Computed values

the gas-phase DEA reaction CFClBr2 + e⁻ → CClBr2 + F⁻ was studied in CCSD(T)//ωB97X-D3(BJ) (remark: not checked against measurements), where its thermodynamic threshold energy at 0 K equals 1.09 eV. the gas-phase DEA reaction SiH3I + e⁻ → SiH3⁻ + I was studied in PBE0-D3(BJ)//ωB97X-D3(BJ) (remark: not checked against measurements), where its thermodynamic threshold energy at 0 K equals 1.79 eV. the gas-phase dissociative electron attachment e⁻ + HfCp2H → HfCp2 + H⁻ was studied in ωB97M-V//ωB97X-D3(BJ) (remark: not checked against measurements; a ground state's spin is unsure), where its thermodynamic threshold energy at 0 K equals 2.69 eV. Within ωB97M-V//ωB97X-D3(BJ), the process e⁻ + CuF(OH) → CuF + OH⁻ (dissociative attachment, gas phase) (remark: not checked against measurements; the double hybrid and the other functionals disagree) is found to have a thermodynamic threshold energy at 0 K of 1.09 eV. Within ωB97M-V//ωB97X-D3(BJ), the gas-phase dissociative ionization e⁻ + TaO(OMe)3 → TaO(OMe)2 + OCH3⁺ (rearranged) + 2 e⁻ (remark: not checked against measurements) is found to have a thermodynamic threshold energy at 0 K of 12.10 eV. Within B2GP-PLYP-D3(BJ)//ωB97X-D3(BJ), the gas-phase dissociative electron attachment e⁻ + CrOBr3 → CrOBr2 + Br⁻ (remark: not checked against measurements; spin-contaminated) is found to have a thermodynamic threshold energy at 0 K of -1.73 eV. Within r2SCAN-D4//ωB97X-D3(BJ), the gas-phase dissociative electron attachment e⁻ + SiHFClI → SiHFCl + I⁻ (remark: not checked against measurements) is found to have a thermodynamic threshold energy at 0 K of 0.16 eV. the gas-phase dissociative electron attachment e⁻ + Ti(OtBu)3 → Ti(OtBu)2⁻ + OtBu was studied in PBE0-D3(BJ)//ωB97X-D3(BJ) (remark: not checked against measurements), where its thermodynamic threshold energy at 0 K equals 4.18 eV. Within ωB97M-V//ωB97X-D3(BJ), the gas-phase dissociative electron attachment e⁻ + SnMeEt → SnMe⁻ + C2H5 (remark: not checked against measurements) is found to have a thermodynamic threshold energy at 0 K of 1.33 eV. the gas-phase dissociative electron attachment e⁻ + InMe2(SiCl3) → InMe(SiCl3) + CH3⁻ was studied in ωB97M-V//ωB97X-D3(BJ) (remark: not checked against measurements), where its thermodynamic threshold energy at 0 K equals 2.66 eV. Within B2GP-PLYP-D3(BJ)//ωB97X-D3(BJ), the gas-phase dissociative ionization e⁻ + Nb(NtBu)(OH)3 → Nb(OH)3⁺ + NtBu + 2 e⁻ (remark: not checked against measurements) is found to have a thermodynamic threshold energy at 0 K of 12.24 eV. Within r2SCAN-D4//ωB97X-D3(BJ), the gas-phase dissociative electron attachment e⁻ + Si(OH)(OtBu)2 → Si(OtBu)2 + OH⁻ (remark: not checked against measurements) is found to have a thermodynamic threshold energy at 0 K of 2.02 eV. the gas-phase dissociative ionization e⁻ + As(vinyl)3 → As(vinyl)2 + C2H3⁺ + 2 e⁻ was studied in CCSD(T)//ωB97X-D3(BJ) (remark: not checked against measurements), where its thermodynamic threshold energy at 0 K equals 11.53 eV. Within r2SCAN-D4//ωB97X-D3(BJ), gas-phase GeH3⁺ production via e⁻ + GeH3(NiPr2) → GeH3⁺ + NiPr2 + 2e⁻ (remark: not checked against measurements) is found to have a thermodynamic threshold energy at 0 K of 10.77 eV. Within r2SCAN-D4//ωB97X-D3(BJ), the ReH + H⁺ + 2e⁻ channel in the electron ionization of gas-phase ReH2 (remark: not checked against measurements; a ground state's spin is unsure) is found to have a thermodynamic threshold energy at 0 K of 16.45 eV. Within B2GP-PLYP-D3(BJ)//ωB97X-D3(BJ), the gas-phase dissociative electron attachment e⁻ + SnH3(OSiMe3) → SnH3 + OSiMe3⁻ (remark: not checked against measurements) is found to have a thermodynamic threshold energy at 0 K of 1.20 eV. electron-impact ion-pair formation from gas-phase BH2(NH3) producing BH2⁻ and NH3⁺ was studied in PBE0-D3(BJ)//ωB97X-D3(BJ) (remark: not checked against measurements; a ground state's spin is unsure), where its thermodynamic threshold energy at 0 K equals 11.05 eV. the SiF2(SH) + F⁺ + 2e⁻ channel in the electron ionization of gas-phase SiF3(SH) was studied in ωB97M-V//ωB97X-D3(BJ) (remark: not checked against measurements), where its thermodynamic threshold energy at 0 K equals 24.30 eV. Within CCSD(T)//ωB97X-D3(BJ), the process e⁻ + SiH2(OH) → SiH2 + OH⁻ (dissociative attachment, gas phase) (remark: not checked against measurements) is found to have a thermodynamic threshold energy at 0 K of 2.44 eV. the gas-phase ion-pair formation e⁻ + Hf(NEtMe)4 → Hf(NEtMe)3⁺ (rearranged) + NEtMe⁻ + e⁻ was studied in ωB97M-V//ωB97X-D3(BJ) (remark: not checked against measurements), where its thermodynamic threshold energy at 0 K equals 8.41 eV. Within B2GP-PLYP-D3(BJ)//ωB97X-D3(BJ), the gas-phase DI channel e⁻ + CHBr3 → 2e⁻ + CBr3⁺ + H (remark: this method's mean absolute error is over its lab check's limit) is found to have a thermodynamic threshold energy at 0 K of 11.62 eV. the gas-phase dissociative electron attachment e⁻ + Rh(hfac) → Rh + hfac⁻ (hfac: hexafluoroacetylacetonato) was studied in ωB97M-V//ωB97X-D3(BJ) (remark: not checked against measurements; a ground state's spin is unsure; an atom's spin-orbit lowering may be too small), where its thermodynamic threshold energy at 0 K equals -0.15 eV. Within ωB97M-V//ωB97X-D3(BJ), Ge(SiH3)2⁻ formation through loss of neutral SiH3 in DEA to gaseous Ge(SiH3)3 (remark: not checked against measurements) is found to have a thermodynamic threshold energy at 0 K of 0.38 eV. the gas-phase dissociative ionization e⁻ + GaMeBr2 → GaMeBr + Br⁺ + 2 e⁻ was studied in B2GP-PLYP-D3(BJ)//ωB97X-D3(BJ) (remark: not checked against measurements), where its thermodynamic threshold energy at 0 K equals 15.45 eV.